{"compound": "Cl on O's site in amorphous InGaZnO4", "system": "at an O site originally bonded to Ga at 1.90 Å, Zn at 2.13 Å, In at 2.18 Å, In at 2.25 Å", "method": "HSE06 (relaxed in HSE06)", "remark": "a learned potential made the glass; not checked against measurements; one site in one model; includes a lasting rearrangement of the glass", "ΔE for filling V_O with ½Cl₂ (q = 0 → +1, E_F = E_CBM, negative if favorable) [eV]": -2.10, "ΔE for filling V_O with ½Cl₂ (q = +2 → +1, E_F = E_CBM, negative if favorable) [eV]": -2.27}